Calculated properties

* c-silicon, carbon interstitial defect neighboring a tin substitutional (C(i)–Sn(Si)), total spin moment of 1 μB in the +1 charge state and 0 μB in the 0 charge state: DFT-HSE06 mass-weighted displacement ΔQ between the charge states (+1/0) 1.02 amu^½ Å, largest displacement of an atom between the charge states (+1/0) 0.11 Å